DFT results

At the LDA level, tetragonal SnMgO2 (space group P4mm) (at p = 2 GPa) shows a volume of 15.3 Å³/atom.
According to PBEsol, SiGe3O8 (space group C2) (-2.4% biaxial strain in the (010) plane) has a direction-averaged hole mass m_h (harmonic mean) of 2.507 m_0, an energy relative to the unstrained structure of 2.897 meV/atom and a mean in-plane stress σ_∥ (positive = tensile) of -1.027 GPa.